Calculated properties

## W(110), with half a layer of O in threefold hollows (2×1), band of the umbrella of CH3 bonded to Si (3 modes per cell) at the reacting site after the step SiMe3(NMe2) → SiMe3* + NMe2*, 1.1 nm² cell
rev-vdW-DF2 results
remark: such values missed their lab check in r2SCAN+rVV10; the product may have lower forms
intensity-weighted average harmonic wavenumber: 1243 cm⁻¹

## amorphous HfO2 surface with OH at an areal density of 6.7 nm⁻², F atom (bonded to C) of intact adsorbed CF2, coverage 0.84 per nm²
HSE06 ΔSCF on r2SCAN+rVV10 geometries results
remark: not checked against measurements; one small patch, and a learned potential made the glass; partly dissociated, with a bond stretched by over 18%; at best metastable, as a reacted form is lower; a bond of the surface opens
F 1s core-level shift (CLS) from the line of F bound to C in gas-phase CF2: -4.77 eV

## cubic yttrium sesquioxide, complex formed by Si incorporated on the Y sublattice and an O-site vacancy (Si_Y–V_O), charge -1, on the Y site with 6 O at 2.25 to 2.33 Å
r²SCAN results
QTAIM charge of a single O atom 2.2 Å away from the defect centre: -1.59 e
QTAIM charge of a single O atom 2.3 Å away from the defect centre: -1.58 e
mean QTAIM charge q(O) of 2 atoms 2.9 Å from the centre of the defect: -1.44 e
QTAIM charge of a single Y atom 3.0 Å away from the defect centre: 2.05 e
mean QTAIM charge q(Y) of 2 atoms 3.1 Å from the centre of the defect: 2.10 e
QTAIM charge of a single O atom 3.5 Å away from the defect centre: -1.46 e

## amorphous InGaZn4O7 capped with amorphous Al2O3, O atom (bonded to 1 C at 1.24 Å and 1 In at 2.28 Å with an angle of 128°; bonded to the added C; 1.5 Å into the amorphous InGaZn4O7 from the interface) at C on O's site with added H (charge +7; 2.8 Å into the amorphous InGaZn4O7 from the interface) in a stack
HSE06 ΔSCF results
remark: atoms' shifts narrowly missed their lab check; one small model of the interface; includes a wider rearrangement of the stack; an unsure alignment; atoms move off their sites
O 1s chemical shift relative to the same atom in the absence of the defect: 2.48 eV

## reaction Ru(EtCp)(dmpd)* + O* → Ru(CH3C(CH2)CHC(CH2)CH2)(EtCp)* + OH* on Ru(10-15) precovered with 5.9 O per nm², 1.69 nm² cell, dmpd: 2,4-dimethylpentadienyl
harmonic transition-state theory on rev-vdW-DF2 results
remark: this method missed its lab check on clean surfaces' barriers; the layer rearranges into a higher form than its reference, and a lower one may exist; the barrier may be far too high, as the path may not begin at the reactant's lowest pose; the search may have missed a lower arrangement of the layer; may be too fast, as any rise to the separated fragments isn't counted
log10 of the forward rate coefficient in s⁻¹ per surface site at 200 °C, for unit coverages of the reactants: -9.9
log10 of the forward rate coefficient in s⁻¹ per surface site at 300 °C, for unit coverages of the reactants: -6.1
log10 of the forward rate coefficient in s⁻¹ per surface site at 400 °C, for unit coverages of the reactants: -3.4

## free-standing (001) slab of antipolar orthorhombic (Pbca) HfO2 with 6 cation layers, indexed on a 10.0 × 5.2 × 5.0 Å cell, bare, doped with 2 Gd for Hf and 1 O vacancy per 52 Å² cell, dopants in the outermost cation layer
LDA on r2SCAN+rVV10 geometries results
remark: the same calculation in r2SCAN+rVV10 missed its lab check; includes a rearrangement of a face with the dopants in the middle
segregation energy E_seg relative to the centre of the film (negative if favourable): -0.651 eV per Gd

## SiHF3* → SiF3* + H* on Si-terminated ZrSi2(021) (c < a < b)
r2SCAN+rVV10//rev-vdW-DF2 results
remark: not checked against measurements
ΔrE for separately adsorbed species: -1.34 eV

## monoclinic zirconium(IV) oxide, complex formed by C incorporated on the O sublattice and N incorporated on the O sublattice (C_O–N_O), charge 0, spin 1/2, on the O site with 4 Zr at a mean 2.21 Å and the O site with 3 Zr at a mean 2.09 Å, about C1 symmetry, nucleus: Zr with 6 O at 2.07 to 2.31 Å and 1 C at 2.41 Å, 3.69 Å from the atom with the most spin
PBEsol on HSE06 geometries results
remark: this charge is never the stable one; the isotropic part lacks core polarization
b(⁹¹Zr) (axial hf coupling, A∥ = a + 2b): -6.28 MHz

## SiH2Cl2 on a bare zinc-blende-phase ZnS(110) slab, coverage 0.82 per nm², intact
RPBE-D3//r2SCAN+rVV10 results
remark: the same calculation in r2SCAN+rVV10 missed its lab check
E_ads (negative for stable adsorption): -0.44 eV

## amorphous In-Ga-Zn oxide (In:Ga:Zn = 1:4:1), O atom (bonded to 1 In and 2 Ga at 1.85 to 2.19 Å), defect-free, quenched sample 6
r2SCAN with semicore states results
remark: such values missed their lab check; a learned potential made the glass
¹⁷O NMR quadrupolar coupling parameter C_Q: 5.04 MHz

## an extra Ar atom in amorphous Ti35Al15N50, mean over cells, without zero-point energy
PBEsol on rescaled r2SCAN geometries results
remark: not checked against measurements; a site's energy may be too low, if the glass itself settled; a cell of the glass isn't fully settled; a most stable site has a host atom moved to another place, and a lower one may have been missed; the glass itself settled at a site, which makes this unsure; a learned potential made the glass
ΔE_sol,min per atom (Ar gas reference): 2.02 eV

## extra Rh atom in H-free amorphous silicon oxycarbide with 9% C, charge 0, mean over cells' lowest sites
r²SCAN results
remark: this method missed its lab check; the glass is a bond-switching model
distance between Rh and the closest atom: 2.09 angstrom